According to PET-OMat-S (machine-learned potential), AlB<sub>6</sub>Sb<sub>7</sub> in R3, rhombohedral has a second-order elastic constant C<sub>44</sub> of 61.75 GPa, a Poisson's ratio (Voigt–Reuss–Hill average) of 0.196, an empirically estimated Vickers hardness of 9.981 GPa, a polycrystalline longitudinal sound velocity of 5.565 km s⁻¹, a transverse elastic wave velocity in the polycrystal of 3.424 km s⁻¹ and a θ<sub>D</sub> from the mean sound velocity of 415.4 K.
At the optB88-vdW level, AgAlTiSe4 in I-4 shows a formation energy of -0.79 eV atom⁻¹.
According to DFT-LDA, Zn<sub>3</sub>Cd<sub>3</sub>SeTe<sub>5</sub> in P2/m, monoclinic has a mean atomic volume of 23.7 Å³ per atom.
According to SOGGA, Mn2CuIn3 in P4/mmm has a density of states within about 0.2 eV of the Fermi energy of 0.486 states/eV per atom, an electron spin polarization in an energy window around E<sub>F</sub> of -15.31 % and a maximum local spin moment of 3.017 μB.
At the r²SCAN+rVV10 level, Ge<sub>2</sub>Sb<sub>2</sub>Se<sub>5</sub> in P-3m1, trigonal (P-3m1 ordering, 14% unlike pairs) shows a crystallographic density D<sub>x</sub> of 5.704 g cm⁻³, a mean NN distance of 2.730 Å, a lattice parameter a of 3.951 Å and a unit-cell edge length c of 33.75 Å.
At the vdW-DF3-opt1 level, GaB<sub>3</sub>N<sub>2</sub>As<sub>2</sub> in P-6m2, hexagonal shows a mean atomic volume of 16.8 Å³ per atom.
According to rSCAN, a sheet of In3GaTe4 (-1.5% uniaxial strain along a shortest lattice vector) (remark: doubtful) has an E<sub>vac</sub> − E<sub>VBM</sub> of 5.71 eV.
According to HSE06 hybrid DFT, AgLi<sub>2</sub>AsSeS<sub>3</sub> in Cm, monoclinic has a minimum first-shell distance around Ag of 2.592 Å and a longest Ag bond length in the first coordination shell of 2.690 Å.